First-principles data

Crystal & Symmetry & System & Functional & Remark & Result & expt. \\
\hline
IrGeAs & P21/c & (010) surface & DFT-r2SCAN & - & E$_{vac}$ − E$_F$ 5.01 eV & - \\
Ta$_3$Nd$_2$Si$_4$ (100) & P2$_1$/c, no. 14 & - & DFT-r2SCAN & - & surface energy γ 1.38 J/m^2 & - \\
MnAc$_2$O$_5$ & Pnma, no. 62 & temperature: 300, mass of: Mn, mass: 192.2 & Boltzmann equation in r²SCAN, with Mn's mass set to 192.2 & - & mean relative phonon linewidth at 300 K (BTE, r2SCAN, one element's mass changed) 3.41 %; wave-like tunneling fraction of the lattice thermal conductivity at 300 K from the Boltzmann transport equation in r2SCAN with the mass of one element altered 24.89 %; four-phonon scattering fraction for heat-carrying modes at 300 K from the Boltzmann transport equation with r2SCAN and an altered atomic mass for one element 8.5 %; mean free path above which phonons carry half of the heat at 300 K (Boltzmann transport equation, r²SCAN, altered mass for one element) 12.4 nm & - \\
HfZr4C5 & I4/m & - & a learned potential, Reuss's bound at 300 K, on a structure that the potential relaxed and DFT didn't & - & Reuss-averaged bulk modulus B$_R$ at 300 K (ML potential) 235.0 GPa & - \\
Cu$_2$CoAs$_2$O$_8$ & P$\bar{1}$, no. 2 & - & r²SCAN+U & - & theoretical VBM–CBM gap 1.31 eV & - \\
Sn$_3$Ag$_4$Se$_8$ (02$\bar{2}$1) & R$\bar{3}$m, no. 166 & - & r²SCAN+rVV10 & - & surface energy γ 0.47 J/m^2 & - \\
Zn$_7$Pt$_4$Ca$_3$ & C2/m, no. 12 & - & DFT-r2SCAN & - & ΔH$_f$ -0.68 eV atom⁻¹ & - \\
ZrCa$_4$O$_6$ & R$\bar{3}$c, no. 167 & - & DFT-HSE06 & - & a-axis lattice thermal conductivity at 300 K (BTE, HSE06) 1.56 W m-1 K-1; HSE06 phonon thermal conductivity in the b direction at 300 K from Boltzmann transport theory 1.56 W m-1 K-1; HSE06 lattice thermal conductivity κ$_{lat}$ in the c direction at 300 K from the phonon Boltzmann equation 2.94 W m-1 K-1; mean free path above which phonons carry half of the heat at 300 K (Boltzmann transport, HSE06) 3.1 nm; direction-averaged LTC in the isotopically pure limit at 300 K (phonon BTE at the HSE06 level) 2.02 W m-1 K-1; 4ph share of the total scattering rate of heat-carrying phonons at 300 K (HSE06 phonon BTE) 16.7 % & - \\
InCu$_2$BSe$_4$ (101) & I$\bar{4}$, no. 82 & - & r²SCAN+rVV10 & - & surface energy γ 0.47 J/m^2 & - \\
HfNb2C3 & P-3m1 & - & DFT-r2SCAN & - & ΔH$_f$ -0.81 eV atom⁻¹ & - \\
BeSnAsP & Cc & (10-1) surface & DFT-r2SCAN & may be polar & surface energy γ 0.93 J/m^2 & - \\
CdMgGe$_2$P$_4$ & I$\bar{4}$, no. 82 & - & r²SCAN+rVV10 & - & phonon thermal conductivity κ$_{ph}$ in the direction where it is highest, from the Boltzmann equation with r2SCAN at 300 K 13.85 W m-1 K-1 & - \\
SnHgRb$_2$Te$_4$ & I$\bar{4}$2m, no. 121 & - & DFT-HSE06 & - & maximum directional lattice thermal conductivity κ$_{lat}$ at T = 300 K (BTE with HSE06 force constants) 0.89 W m-1 K-1; Δκ$_L$/κ$_L$ from natural to isotopically pure composition (HSE06, 300 K) 1.0 % & - \\
Ca$_4$SbBr$_5$ & C2/m, no. 12 & - & r²SCAN+rVV10 & - & atomic volume 32.5 Å3/atom & - \\
SnHf$_3$O$_8$ & P$\bar{1}$, no. 2 & - & HSE06, on the structure from r²SCAN, of the electrons alone, at long wavelengths & - & optical birefringence from the HSE06 hybrid functional 0.077; HSE06 refractive index 2.057 & - \\
Cr$_2$FeSe$_4$ & C2/m, no. 12 & - & DFT-r2SCAN & without scattering by spins & κ$_L$ along a at 300 K (BTE, r2SCAN) 2.66 W m-1 K-1; b-axis κ$_l$ at T = 300 K obtained by solving the BTE with the r²SCAN functional 3.63 W m-1 K-1; κ$_L$ along c at 300 K (r2SCAN-BTE) 3.06 W m-1 K-1; mean κ$_{lat}$ at 300 K with no phonon–isotope scattering (r2SCAN phonon BTE) 3.04 W m-1 K-1; phonon thermal conductivity κ$_{ph}$ in the direction where it is highest, from the Boltzmann equation with r2SCAN at 300 K 3.63 W m-1 K-1 & - \\
Sc$_8$Se$_3$S$_4$ & C2/m, no. 12 & - & DFT-r2SCAN & - & G 47 GPa; tensile modulus 119 GPa & - \\
SrZrO3 & Pnma & temperature: 300 & DFT-PBEsol & - & lattice thermal conductivity κ$_l$ parallel to c at T = 300 K from Boltzmann transport calculations with the PBEsol functional 3.40 W m-1 K-1 & thermal conductivity 0.0226 W/(cm K) (ceramic, 298.2 K, 88% dense) \\
PtY$_3$O & Cmcm, no. 63 & - & the bands' velocities (r²SCAN, with PBEsol's spin-orbit correction) & - & plasma energy ħω_p calculated with r2SCAN, including any SOC shift 2.32 eV & - \\
La4PdCu3 & Pmm2 & - & DFT-r2SCAN & - & ρ 7.00 g/cc; formation energy ΔE$_{cp}$ relative to the most competing phases 16 meV atom⁻¹; cohesive energy E$_c$ 4.26 eV atom⁻¹; density of states at the Fermi level 0.83 per eV per atom & - \\
TaHfC & Pnma, no. 62 & - & DFT-r2SCAN & - & theoretical VBM–CBM gap 0.00 eV & - \\
Zn3Mn9O16 & P-4m2 & - & r²SCAN+rVV10, with HSE06's ε∞ & - & maximum electromechanical coupling coefficient k_t² 0.0 %; maximum longitudinal piezoelectric voltage coefficient 4.6 mV m/N; largest ratio of the squared effective piezoelectric coefficient e$_{31}$,f to the absolute permittivity 0.0 GPa; maximum thickness-shear electromechanical coupling coefficient k² 0.1 % & - \\
Sr3Pt2Sn2 & Pbcm & - & DFT-r2SCAN & - & width of the hyperbolic energy window 0.00 eV; chroma C* 5; L* value 75; color coordinate a* 0.00; b* 5; lowest principal plasma energy 1.00 eV & - \\
Zn$_2$GeS$_4$ & I$\bar{4}$2m, no. 121 & - & Boltzmann equation in r²SCAN+rVV10 & - & Wigner coherence term as a fraction of the total lattice thermal conductivity at 300 K (r2SCAN, Boltzmann transport) 0.63 %; lattice thermal conductivity anisotropy ratio κ$_{max}$/κ$_{min}$ at 300 K (BTE, r2SCAN) 1.67; lattice thermal conductivity along the least conductive direction at 300 K (BTE, r2SCAN) 10.05 W m-1 K-1; r2SCAN BTE mode-averaged phonon linewidth normalized by frequency at 300 K 1.23 %; mean phonon thermal conductivity κ$_{ph}$ at 300 K calculated using r2SCAN with van der Waals corrections 12.29 W m-1 K-1 & - \\